{"formula": "Pb3Nb2O8", "sg": "R-3m", "xc": "HSE06+BSE", "binding energy E_bind of the lowest momentum-direct exciton [eV]": 0.442, "n(589 nm) with excitonic effects": 2.446}
{"formula": "ZnB2O4 (zinc metaborate)", "sg": "I4/m", "xc": "HSE06+BSE", "binding energy E_bind of the lowest momentum-direct exciton [eV]": 0.913, "lowest optically allowed excitonic transition energy [eV]": 5.561, "n(589 nm) with excitonic effects": 1.763, "experiment": "ZnB2O4 (phase not stated): refractive index 1.643 (at 589 nm, least principal value)"}
{"formula": "MoS2 (molybdenum disulphide)", "sg": "P-6m2", "xc": "HSE06+BSE", "binding energy E_bind of the lowest momentum-direct exciton [eV]": 0.172, "lowest optically allowed excitonic transition energy [eV]": 2.076, "energy at which optical absorption first reaches 10 per micrometre [eV]": 1.985, "experiment": "MoS2 (2H, P63/mmc): exciton binding energy 0.042 eV (single crystal, 77 K, A exciton series, exciton absorption series)"}
{"formula": "ordered MgZr0.5Ti0.5O3", "sg": "R3", "case": "+1% biaxial strain parallel to (11-20)", "xc": "HSE06+BSE", "binding energy E_bind of the lowest momentum-direct exciton [eV]": 1.090, "lowest optically allowed excitonic transition energy [eV]": 4.449, "energy at which optical absorption first reaches 10 per micrometre [eV]": 4.418, "power reflection coefficient at 589 nm [%]": 14.24, "n at 589 nm": 2.212}
{"formula": "bromoform (CHBr3)", "sg": "P63", "case": "at 2 gigapascals", "xc": "HSE06+BSE", "binding energy E_bind of the lowest momentum-direct exciton [eV]": 1.494, "lowest optically allowed excitonic transition energy [eV]": 3.940, "n(589 nm) with excitonic effects": 2.090}
{"formula": "RbSeO4F", "sg": "P-1", "case": "constrained to the RbSO4F lattice", "xc": "HSE06+BSE", "binding energy E_bind of the lowest momentum-direct exciton [eV]": 4.494, "lowest optically allowed excitonic transition energy [eV]": 3.987}
{"formula": "ZnZrO3 (zinc zirconate)", "sg": "R3c", "case": "constrained to the ZnTiO3 lattice", "xc": "HSE06+BSE", "binding energy E_bind of the lowest momentum-direct exciton [eV]": 0.530, "lowest optically allowed excitonic transition energy [eV]": 5.575, "n(589 nm) with excitonic effects": 2.207}
{"formula": "Hf2ZrSnO8", "sg": "P-42m", "xc": "HSE06+BSE", "binding energy E_bind of the lowest momentum-direct exciton [eV]": 0.646, "lowest optically allowed excitonic transition energy [eV]": 5.111, "energy at which optical absorption first reaches 10 per micrometre [eV]": 5.069, "power reflection coefficient at 589 nm [%]": 13.93, "n at 589 nm": 2.191}
{"formula": "TiSHI", "sg": "R3m", "xc": "HSE06+BSE", "binding energy E_bind of the lowest momentum-direct exciton [eV]": 0.191, "lowest optically allowed excitonic transition energy [eV]": 1.872, "energy at which optical absorption first reaches 10 per micrometre [eV]": 1.765}
{"formula": "scheelite-type calcium molybdate", "sg": "I41/a", "case": "at 2 gigapascals", "xc": "HSE06+BSE", "binding energy E_bind of the lowest momentum-direct exciton [eV]": 1.372, "lowest optically allowed excitonic transition energy [eV]": 3.975, "n(589 nm) with excitonic effects": 2.092, "experiment": "CaMoO4 (powellite, tetragonal, I41/a) at ambient pressure: refractive index 1.974 (at 589 nm)"}
{"formula": "CaH2O2", "sg": "P-3m1", "xc": "HSE06+BSE", "binding energy E_bind of the lowest momentum-direct exciton [eV]": 0.969, "lowest optically allowed excitonic transition energy [eV]": 5.164, "n(589 nm) with excitonic effects": 1.675, "experiment": "refractive index 1.574 (at 589 nm)"}
{"formula": "MgZnTiO4", "sg": "Cm", "xc": "HSE06+BSE", "binding energy E_bind of the lowest momentum-direct exciton [eV]": 0.864, "lowest optically allowed excitonic transition energy [eV]": 3.493, "power reflection coefficient at 589 nm [%]": 13.64, "n at 589 nm": 2.171}